First-principles data

We ran r²SCAN+rVV10 on CdS(110) [F-43m] grown on TlBiS2(10-14) [R-3m], lattice match 2 and found that its W_sep is 0.635 J m⁻², its d_min (film–substrate) is 2.59 Å and its dipole potential step across the interface is 1.09 eV.

When Bi2O2Se(101) [I4/mmm] grown on Si(111) [Fd-3m] is calculated with r²SCAN+rVV10, the d_min (film–substrate) is 1.66 Å.